Simulation summary

polar orthorhombic (Pca21) Hf0.5Zr0.5O2 with Sc on 6.25% of the cation sites and compensating vacancies on 1.56% of the O sites, clamped to the polar phase's (001) plane at +1% biaxial strain, in its own lowest orientation, one quasi-random Hf15Zr15Sc2O63 cell by r²SCAN+rVV10 -> effective CN of Sc 6.2, mean bond length at Sc sites 2.141 Å, effective CN of Hf 6.7, mean bond length at Hf sites 2.133 Å, effective CN of Zr 6.6, mean bond length at Zr sites 2.145 Å